Computed values

| Formula | Space group | Theory | Computed band gap [eV] |
|---|---|---|---|
| ordered W1.5Mo1.5Te4 | R3, #146 | r2SCAN+rVV10 | 0.00 |
| Na2WO4 | Fd-3m, #227 | evGW0 | 8.17 |
| wolframite-type ScTaO4 | - | HSE06 hybrid DFT | 5.84 |
| SrSn2Se5 | Pbam | HSE06 hybrid DFT | 0.82 |